Q: What does DFT-PBEsol give for Ag3Al2Au3 (10-10) (P-62m, no. 189) (12.5 Å thin film)?
A: The density of states within about 0.2 eV of the Fermi energy is 0.301 states/eV per atom.